DFT results

Task: estimate the GGA-PBEsol result for W2Mo3 (space group No. 12).
Answer: a-axis length 12.95 Å, unit-cell edge length b 4.437 Å, cell parameter along the c axis 2.714 Å, density 14.10 g/cm3, avg. NN distance r_NN 2.714 Å and conventional unit cell angle β 98.00 °

Q: What does GGA-PBEsol give for a Hf_Ta center in Li2TaNbO6 (space group No. 146) (1 in every 4 substituted)?
A: The a-axis length is 5.146 Å, the cell parameter along the c axis is 13.87 Å, the mean dopant-site bond length (CN = 6) is 2.067 Å and the change in average atomic volume is 1.033 %.

Task: estimate the GGA-PBEsol result for N substituting for C (site 1 of 2) in Si7C4Ge3 (space group Imm2) (12.5% N).
Answer: a-axis length 3.051 Å, unit-cell edge length b 25.77 Å, cell parameter along the c axis 4.843 Å, mean dopant-site bond length (CN = 4) 1.906 Å and change in average atomic volume -1.331 %

Task: estimate the r²SCAN result for Ta3WMo2 (space group No. 38).
Answer: a-axis length 3.204 Å, unit-cell edge length b 4.639 Å and cell parameter along the c axis 13.51 Å

Task: estimate the GGA-PBEsol result for a Li_Zn center in Mg4ZnO5 (space group No. 166) (1 in every 4 substituted).
Answer: a-axis length 2.978 Å, cell parameter along the c axis 36.47 Å, mean dopant-site bond length (CN = 6) 2.140 Å and change in average atomic volume -0.854 %

Q: What does rev-vdW-DF2 give for O substituting for F (1-fold site) in SnF4 (space group I4/mmm) (under +0.8% of biaxial strain in the (001) plane, 5% O)?
A: The a-axis length is 4.157 Å, the cell parameter along the c axis is 7.897 Å, the ⟨d_NN⟩ at the dopant site is 1.970 Å and the change in average atomic volume is 0.532 %.

Task: estimate the GGA-PBEsol result for a Si_Al center (site 1 of 3) in InAl3N4 (space group No. 156) (1 in every 12 substituted).
Answer: a-axis length 3.186 Å, cell parameter along the c axis 10.54 Å, mean dopant-site bond length (CN = 4) 1.802 Å and change in average atomic volume -0.524 %

Task: estimate the GGA-PBEsol result for W substituting for V (site 3 of 5) in GaVC2 (space group Cm) (20% W).
Answer: a-axis length 26.03 Å, unit-cell edge length b 3.300 Å, cell parameter along the c axis 5.604 Å, mean dopant-site bond length (CN = 4) 1.975 Å and change in average atomic volume 1.623 %